{"compound": "Nb2O2F3", "space_group": "C2/c", "system": "N substituting for O, 1 in 8", "method": "DFT-HSE06", "remark": "doubtful: a missing or small moment may come from starting with too little spin, or none", "density of electronic states g(E) within roughly 0.4 eV on either side of the Fermi level [states/eV per atom]": 0.183}
{"compound": "TaW5Mo2", "space_group": "I4/mmm", "system": "neutral vacancy on the molybdenum sublattice, 32-atom cell, chemical potentials of the pure elements", "method": "DFT-PBEsol", "E_form [eV]": 4.15}